DFT results

PBEsol ΔSCF on r²SCAN+rVV10 geometries run on hydroxylated α-cristobalite SiO2(101) (single silanols, 4.9 OH/nm²), O atom (in C2H6GaO3; bonded to 2 O) of the adsorbed product of the step O-GaMe2* + O3 → O-GaMe(CH2-OOOH)* (earlier: GaMe3 binds at O-H and loses Me as CH4), surface coverage 0.61 nm⁻² (remark: its lab check passed, but had no case like this; the product may have lower forms; less sure, as electrons probably drifted into a level that the hole pulls down) finished: core-level O 1s binding energy (from the vacuum level of the adsorbate-free surface, calibrated to one measured line) = 540.30 eV, core-level O 1s binding-energy shift (relative to the substrate's own line) = 2.36 eV